According to r2SCAN meta-GGA, an Er_Y center in trigonal YOF has a non-4f unpaired-electron count for net charge 0 of 0.0, a non-4f unpaired-electron count for net charge -1 of 1 and a non-4f unpaired-electron count for net charge -2 of 0.0. According to r2SCAN meta-GGA, Er on Si's site in HfSiO4 (I41/amd) has a non-4f unpaired-electron count for net charge +3 of 0.0, a non-4f unpaired-electron count for net charge +2 of 1, a non-4f unpaired-electron count for net charge +1 of 0.0, a non-4f unpaired-electron count for net charge 0 of 1 and a non-4f unpaired-electron count for net charge -1 of 0.0.